r²SCAN+rVV10 gives Cs₂SiH₂Br₄ in P4₂/mnm, no. 136 a V/N of 32 Å³ per atom.
DFT-r2SCAN predicts that CoIr2Pd2 in P-3m1 has a maximum on-site magnetic moment of 2.22 μB, a saturation magnetisation μ_0M_s of 0.00 T, a Fermi-level spin polarization magnitude of 0.0 % and an E(lowest non-FM order) − E(FM) of -37 meV per magnetic atom.
DFT-PBE predicts that fergusonite YbNbO₄ has a magnetic moment of 0.2 μB per atom.
DFT-PBE gives cubic K₂OsBr₆ an E_f of -0.9 eV/atom.